DFT results

Within HSE06, an Ir_Ti center in antiferrodistortive SrTiO₃ (charge +1, spin 1, about C1 symmetry, nucleus: Sr with 12 O at 2.64 to 2.87 Å, 3.4 Å from the atom with the most spin) (remark: some of the distortion may be the host's own; the isotropic part lacks core polarization) is found to have an a_iso(⁸⁷Sr) of -0.66 MHz and a ⁸⁷Sr anisotropic hyperfine coupling b (A∥ = a + 2b) of -0.17 MHz.
Within PBEsol on HSE06 geometries, Ti_Hf-Sr_Hf in monoclinic HfO₂ in No. 14 (charge -1, spin 1/2, about C1 symmetry, nucleus: Sr with 7 O at 2.27 to 2.55 Å, part of the defect, 4.45 Å from the atom with the most spin) (remark: this charge is never the stable one; the isotropic part lacks core polarization) is found to have an a_iso(⁸⁷Sr) of -7.97 MHz and a ⁸⁷Sr anisotropic hyperfine coupling b (A∥ = a + 2b) of -2.43 MHz.
Within PBEsol on HSE06 geometries, F on O's site next to Sr on Hf's site in HfZrO4 in Pc (polar orthorhombic phase, Hf and Zr in alternate (001) planes, charge 0, spin 1/2, on the O site with 2 Hf and 1 Zr at a mean 2.11 Å, about C1 symmetry, nucleus: Sr with 1 F at 2.25 Å and 7 O at 2.31 to 3.13 Å, part of the defect, 4.67 Å from the atom with the most spin) (remark: this charge is never the stable one; the defect's images may have set the spin's place; the isotropic part lacks core polarization) is found to have an a_iso(⁸⁷Sr) of -2.64 MHz and a ⁸⁷Sr anisotropic hyperfine coupling b (A∥ = a + 2b) of -2.85 MHz.
A Sr_Ga center in β-Ga₂O₃ in No. 12 (charge 0, spin 1/2, on the Ga site with 6 O at a mean 2.00 Å, about C1 symmetry, nucleus: Sr with 7 O at 2.25 to 2.95 Å, part of the defect, 2.39 Å from the atom with the most spin) was studied in PBEsol on HSE06 geometries (remark: a lower, rearranged state exists; the isotropic part lacks core polarization), where its a_iso(⁸⁷Sr) equals 1.58 MHz and its ⁸⁷Sr anisotropic hyperfine coupling b (A∥ = a + 2b) equals -5.93 MHz.